ordered CoGa0.25Al0.75 (space group Pmmm, #47) by r2SCAN+rVV10 → density of electronic states g(E) within roughly 0.4 eV on either side of the Fermi level 0.474 states/eV per atom
Zr2CoS4 (010) (space group Cm, #8), d_slab = 7.2 Å by MACE-MPA-0 (machine-learned potential) → γ_surf 0.8 J m-2
BiSb3Te6 (100) (space group Imm2, #44), d_slab = 4.3 Å by PBEsol (remark: doubtful) → density of electronic states g(E) within roughly 0.2 eV on either side of the Fermi level 0.401 states/eV per atom
Hf2Ti3Nb3C4 (space group P3m1, #156), neutral Ti vacancy (V_Ti) (site 1 of 3), relative to the pure elements, supercell of 48 atoms by PET-OMAD-S (machine-learned potential) → formation enthalpy 4.8 eV
Li2Al2SeTe3 (space group C2) by PBEsol → lattice parameter along the a axis 12.88 Å, length of lattice vector b 6.294 Å, cell length c 6.180 Å, volumetric mass density 3.951 g cm⁻³, mean nearest-neighbour (NN) spacing 2.526 Å, β angle of the conventional unit cell 117.3 deg
Zn2TiO4 (space group Imma), neutral Ti vacancy, 28-atom cell by PBEsol (remark: doubtful: the moment doesn't fit the electron count, so bands are partly filled on this k-mesh) → total magnetization of the cell 3.538 μB, largest local magnetic moment (spin contribution) 0.461 μB
Ba2NiN2 (001) (space group I4/mmm, #139), d_slab = 12.6 Å by BEEF-vdW → largest local magnetic moment (spin contribution) 0.936 μB
AgBrCl, neutral Ag vacancy (V_Ag) in a sheet, 36-atom host supercell by r2SCAN+SOC → electron work function 6.8 eV
RhCo (100) (space group I41/amd, #141), d_slab = 3.6 Å by r2SCAN → calculated band gap 0.0 eV
Zr5NbC6 (space group C2/m) by r2SCAN → density of electronic states g(E) within roughly 0.4 eV on either side of the Fermi level 0.197 states/eV per atom
Ni8Ga2Sb, (001) film, about 11 Å thick (on the ordered crystal's own axes), with Ru for the outermost Ni by PBEsol → mean nearest-neighbour (NN) spacing 2.430 Å, thickness between the outermost atoms 10.19 Å, nearest-neighbour separation between a substitutional atom and the host film 2.452 Å
Au4CuGa (space group Cmmm) by r2SCAN → average volume per atom 16 Å³/atom